r2SCAN on HSE06 geometries run on alpha-GaN, Au incorporated on the Ga sublattice, charge 0, spin 1, about Cs symmetry, nucleus: Ga with 4 N at 1.94 to 1.95 Å, 3.23 Å from the atom with the most spin (remark: the ground state is unsure; the isotropic part lacks core polarization; in a test radical the isotropic part was over 25% off the all-electron value) finished: ⁶⁹Ga isotropic hyperfine coupling = -26.0 MHz, b(⁶⁹Ga) (axial hf term, A∥ = a + 2b) = 1.07 MHz